WSiC2 (P3m1), -1.2% biaxial strain in the (0001) plane by PBEsol -> lattice constant a 3.051 Å, lattice constant c 5.618 Å, density 8.652 g/cm³, mean distance to the nearest neighbour 1.919 Å, shortest distance from Si to its first shell of neighbours 1.859 Å, longest distance from Si to its first shell of neighbours 1.935 Å
Bi2O3 (Fdd2) by PBE+D3(BJ) -> lattice constant a 10.98 Å, lattice constant b 17.12 Å, lattice constant c 3.504 Å, density 9.395 g/cm³, mean distance to the nearest neighbour 2.223 Å [experimental value: Bi2O3 (α, P21/c): density 9.4 g/cm³ (X-ray density)]